Simulation summary

With RPBE, we obtain for LaScNb₂O₈ in Cm, monoclinic (remark: doubtful: it includes the strain energy of another functional's geometry) a formation enthalpy of -2.88 eV/atom. With PBE+D3(BJ), we obtain for a neutral Sn vacancy in a sheet of SnSe2 (under +0.5% of biaxial strain in its plane, 36-atom cell, Se-rich) (remark: doubtful: it includes the strain energy of another functional's geometry) a formation enthalpy of 2.72 eV. Calculations on H₁₆As₃PF₄ in Cm, monoclinic with PBE+D3(BJ) yield a formation energy referenced to the P63mc phases of H₄PF and H₄AsF of 0.150 meV/atom. Calculations on HfTa2C3 in I4/mmm with DFT-PBEsol yield an electronic density of states near the Fermi level (within about 0.4 eV) of 0.286 states/eV per atom, a VRH shear modulus G of 223.7 GPa, a polycrystalline Young's modulus (Hill) of 542.6 GPa, a C11 of 590.3 GPa, a C12 of 232.6 GPa and a C13 of 118.8 GPa. When Al0.40Ga0.60As (alloy, F-43m) is measured, the band gap is 1.92 eV (film, 296 K, band-edge photoluminescence peak energy, composition by AES). Calculations on Ga3Al2As5 in R3m with PBE+D3(BJ) yield a computed lowest direct band-gap energy E_dir of 0.729 eV. Calculations on a sheet of WS3 in P4/ncc (1 layer) with PBE+D3(BJ) yield a cleaving energy of 0.40 J m⁻². Calculations on a neutral Hf vacancy in HfZrTiSe6 in P3m1 (36-atom cell, from the pure elements) with PET-OMat-S (machine-learned potential) (remark: doubtful: it includes the strain energy of another functional's geometry) yield a formation enthalpy of 6.44 eV. In experiments on ScAlO3 (orthorhombic perovskite, Pnma), the bulk modulus is 218 GPa (298 K). Calculations on ScAlO₃ in R3c, rhombohedral with SevenNet-0 (machine-learned potential) yield a compression modulus of 184 GPa. Calculations on HfTe2 in P-3m1 with optB88-vdW yield a formation enthalpy of -0.91 eV/atom. Calculations on TaWMoN₃ in R3, rhombohedral with DFT (r2SCAN) yield an a of 5.017 Å and a c-axis length of 8.587 Å. Calculations on Ge₃C in R3m, rhombohedral with AM05 yield an electronic density of states near the Fermi level (within about 0.4 eV) of 0.141 states/eV per atom. With DFT-PBEsol, we obtain for ordered Ga₀.₅Al₀.₅P₀.₅Sb₀.₅(112̄0) surface in P3m1, trigonal (6.1 Å thick layer) a computed lowest direct band-gap energy E_dir of 0.741 eV. With HSEsol, we obtain for C replacing N (next to 3 Ti) in Ti₃Sn₃N₈ in P6̄, hexagonal (with 6.25% carbon) a computed gap between the highest occupied and lowest unoccupied levels of 1.539 eV, a net spin magnetization integrated over the cell of 1 Bohr magnetons and a largest on-site spin moment of 0.316 Bohr magnetons. With DFT-PBE, we obtain for a (001)-oriented film of Au₂Al (thickness of about 9 Å, with substitution of the outermost Au by Hg) an electronic density of states near the Fermi level (within about 0.2 eV) of 0.383 states/eV per atom. With DFT (r2SCAN), we obtain for AlBN2 in Cm a separation of the closest pair of atoms of 1.486 Å. With PBE+D3(BJ), we obtain for ordered In₀.₅Al₀.₅P₀.₅As₀.₅(112̄0) surface in R3m, rhombohedral (8.1 Å thick layer) an EA of 3.88 eV. Calculations on ordered AlAs₀.₅Sb₀.₅ in Cm, monoclinic with DFT-PBEsol yield a mean atomic volume of 20.4 Å^3/atom. Calculations on HfTa2NbO8 in Imm2 with DFT-PBE yield an a of 6.860 Å, a b of 6.978 Å, a c-axis length of 6.126 Å, a density of 8.622 g/cm^3, an average nearest-neighbour interatomic distance of 2.028 Å and a separation of the closest pair of atoms of 1.972 Å. Calculations on Cl replacing S (next to 3 Mo) in MoVS₄ in P6̄m2, hexagonal (1 out of 16) with vdW-DF2 yield an electronic density of states near the Fermi level (within about 0.4 eV) of 0.363 states/eV per atom, a DOS spin polarization near EF of -19.94 %, a net spin magnetization integrated over the cell of 2.273 Bohr magnetons and a largest on-site spin moment of 0.546 Bohr magnetons. Calculations on In₂GaAs₃ in P3m1, trigonal with DFT-PBE yield an a of 4.272 Å, a c-axis length of 10.48 Å, a density of 5.255 g/cm^3, an average nearest-neighbour interatomic distance of 2.583 Å and a separation of the closest pair of atoms of 2.497 Å. Calculations on Nb replacing Ta in TiWTaC₃ in I4mm, tetragonal (1 out of 5) with PET-OMAD-S (machine-learned potential) yield a substitution energy E_sub of 0.18 eV. Calculations on ordered La₂Hf₀.₅Zr₁.₅O₇ in R3̄m, rhombohedral with HSEsol yield a computed largest Eg near the Fermi energy of 5.553 eV and a computed gap between the highest occupied and lowest unoccupied levels of 5.553 eV. With DFT-PBEsol, we obtain for ordered Sn₀.₅Ge₀.₅(112̄0) surface in R3̄m, rhombohedral (H-passivated thin film, t = 8.8 Å) a valence band maximum below the vacuum level of 4.38 eV. With DFT-PBE, we obtain for TiTaC(112̄0) surface in R3m, rhombohedral (4.6 Å thick layer) a vacuum work function of 2.92 eV.